Simulation summary

## TaNbO5 [Pnma, #62]
HSE results
calculated minimum direct band gap: 3.95 eV
calculated band-gap energy (incl. SOC): 3.93 eV